DFT results

Na2HgF4 in C2/m, (010) slab, 6.8 Å film by HSE06 => VBM depth below vacuum 7.9 eV
Ni4ZnO5, (001) film, about 7 Å thick ({110} on the underlying cubic axes), with Co for the outermost Ni by HSE06 (remark: doubtful) => VBM depth below vacuum 4.4 eV
PbZnTe2, neutral V(Te) (next to 3 Pb) in a sheet, 36-atom cell by PBEsol+D3 (remark: doubtful) => VBM depth below vacuum 5.1 eV
CdZn3S2Te2 in P3m1, (11-20) slab, 6.2 Å film by LDA => VBM depth below vacuum 5.8 eV
Sr2SeBr2, Cl(Br) in a sheet, 1 in 14 by HSE06 (remark: doubtful) => VBM depth below vacuum 7.4 eV
AuGaS2 in Cc, (010) slab, 12.6 Å film by PBEsol => VBM depth below vacuum 5.6 eV
BaZn2Sb2 in P-3m1, (11-20) slab, 9.1 Å film by r2SCAN+D3(BJ)-ATM => VBM depth below vacuum 3.6 eV
PtSe2 in R-3m, sheet, 1 layer by r2SCAN+rVV10 => VBM depth below vacuum 6.0 eV
Ba2BiNbO6 in C2/m, (010) slab, 12.0 Å film by mBEEF => VBM depth below vacuum 5.5 eV
InGa3Se3S in Pm, sheet, 1 layer by r2SCAN+D4 (remark: doubtful) => VBM depth below vacuum 6.2 eV
MgHgZn2S4 in R3m, (11-20) slab, 5.9 Å film by HSEsol => VBM depth below vacuum 6.6 eV
gallium antimonide in P42/mnm, (001) slab, 4.3 Å film by r²SCAN => VBM depth below vacuum 5.4 eV; vs observed: GaSb (F-43m): ionisation energy = 4.71 eV (photothreshold)
ordered PtS0.5Se1.5, atomically thin sheet by LDA (remark: doubtful) => VBM depth below vacuum 6.1 eV
zirconium trisulfide in P21/m, atomically thin sheet, 1 layer by rev-vdW-DF2 => VBM depth below vacuum 6.1 eV
K3InBr4 in I4/mmm, (100) slab, 6.5 Å film by r²SCAN => VBM depth below vacuum 4.8 eV
Na2Tl3Br5, (100)-oriented film, about 13 Å thick (on the ordered crystal's own axes), with In for the outermost Tl by HSE06 => VBM depth below vacuum 6.3 eV
ordered Rb0.5Li0.5Cl in P4/nmm, (100) slab, 11.8 Å film by r2SCAN+rVV10 => VBM depth below vacuum 6.7 eV
YBiSe in P4/nmm, (100) slab, 8.4 Å film by AM05 => VBM depth below vacuum 4.4 eV
CaMnCl6 in C2, atomically thin sheet, 2 layers by BEEF-vdW => VBM depth below vacuum 8.1 eV
KMnVF6 in P312, (11-20) slab, 8.2 Å film by r2SCAN+rVV10 => VBM depth below vacuum 5.2 eV
BaCdOS, (11-20) film, about 8 Å thick (on the ordered crystal's own axes) by SG4 => VBM depth below vacuum 4.4 eV
RuAsSe in P21/c, (100) slab, 11.2 Å film by revTPSS => VBM depth below vacuum 5.0 eV
ordered Sc0.75Ga0.25N in C2/m, (010) slab, 4.7 Å film by r2SCAN+rVV10+SOC => VBM depth below vacuum 3.8 eV
LaAuO in R-3m, (11-20) slab, 10.1 Å film by r²SCAN => VBM depth below vacuum 3.7 eV
MgAgCl3 in P-31m, (10-10) surface, 22.7 Å film by PBEsol => VBM depth below vacuum 7.1 eV
Ga3B2P3Sb2 in R3m, (11-20) slab, 3.8 Å film by vdW-DF2 => VBM depth below vacuum 5.4 eV
Ga3PAs2 in Cmc21, (110) surface, 11.6 Å film by HSE06 => VBM depth below vacuum 5.5 eV
In5GaP6 in C2, (100) slab, 12.3 Å film by r2SCAN+D3(BJ) => VBM depth below vacuum 5.4 eV
K2CdGeSe4 in I-42m, (001) slab, 10.2 Å film by PBEsol => VBM depth below vacuum 5.3 eV
AgBSe2, (110)-oriented film, about 8 Å thick (on the ordered crystal's own axes) by TM => VBM depth below vacuum 5.4 eV
MgVO3 in Cmcm, (010) slab, 15.2 Å film by PBEsol => VBM depth below vacuum 4.5 eV
cadmium hexafluorozirconate in Fm-3m, (001) slab, 8.4 Å film by r2SCAN+rVV10 => VBM depth below vacuum 10.3 eV